Ag3Sc2V3O12 in No. 230 | r2SCAN | volume: 12.8 Å³ per atom